First-principles data

Task: estimate the HISS+SOC result for Al₂GaP₃(010) (space group Cmc2₁, orthorhombic) (10.0 Å thin film).
Answer: calculated band gap 2.9 eV